formula & space group & case & theory & remark & result \\
\hline
Pu2RuOsB8 & Amm2, orthorhombic & - & PBEsol & not the ground state & electronic density of states near the Fermi level (within about 0.4 eV) 0.863 states/eV per atom; spin polarization near the Fermi level 70.19 %; largest local magnetic moment (spin contribution) 4.117 μB; PuOsB4–PuRuB4 mixing energy (Cmmm endmembers as reference) -1.298 meV per atom \\
ordered W0.5Mo0.5Ni & P4/mmm, tetragonal & - & r²SCAN+rVV10+SOC & - & electronic density of states near the Fermi level (within about 0.4 eV) 0.908 states/eV per atom \\
Zr3Ti2TaN6 & C2/m, monoclinic & phosphorus substitutional on nitrogen (site 2 of 2), substituted fraction x = 1/18 & HSE06 & - & electronic density of states near the Fermi level (within about 0.4 eV) 0.330 states/eV per atom \\
Ni4Ag3 & I4/mmm, tetragonal & - & PBEsol & - & net magnetization 0.31 μB/atom \\